formula  symmetry  case  theory  result
HfO₆TaY  P3̄1c  -  PBEsol  min. optical phonon freq. at Γ (imag. as negative) 64.68 cm⁻¹; direction-averaged optical dielectric constant 4.554; n_avg (long-wavelength limit, mean over directions) 2.134; optical anisotropy Δn (ne − no) -0.227
In₃Ir₂RhZr₃  P6̄2m  -  PBEsol  min. optical phonon freq. at Γ (imag. as negative) 86.82 cm⁻¹
Co₂Fe₃Mn₂  Cm  -  PBEsol  min. optical phonon freq. at Γ (imag. as negative) 111.5 cm⁻¹
Ag₄Pd₅  I4/mmm  -  PET-OMat-S (machine-learned potential)  min. optical phonon freq. at Γ (imag. as negative) 101.2 cm⁻¹
C₄H₆Cl₁₀Si₄  P1̄  at a pressure of 8 GPa  HSE06+D3(BJ)  min. optical phonon freq. at Γ (imag. as negative) 89.12 cm⁻¹
AuV  P4/mmm  -  PBEsol  min. optical phonon freq. at Γ (imag. as negative) 160.1 cm⁻¹
Al₂CuInO₄  P6̄m2  -  PBEsol  min. optical phonon freq. at Γ (imag. as negative) 58.23 cm⁻¹
BiGa3N4  Pmm2  -  PET-OMat-S (machine-learned potential)  min. optical phonon freq. at Γ (imag. as negative) 79.87 cm⁻¹